DFT results

Task: estimate the DFT-LDA result for CuAu-ordered In₀.₅Ga₀.₅P.
Answer: alloy formation enthalpy from the F4̄3m parent compounds InP and GaP 19.24 meV/atom